Computed values

Calculations on a Zn atom (bonded to 4 O; 3.88 Å from the defect) at interstitial H (charge -1; as H on metal; nearest metals Zn at 1.7 Å, In at 1.9 Å, Zn at 2.6 Å, Zn at 3.4 Å and Ga at 3.4 Å) in amorphous InGaZnO<sub>4</sub> with r2SCAN (remark: such values missed their lab check; a learned potential made the glass; usually not the lowest form at this charge) yield a quadrupole coupling C_Q of ⁶⁷Zn of -9.5 MHz and a field-gradient asymmetry η of 0.67.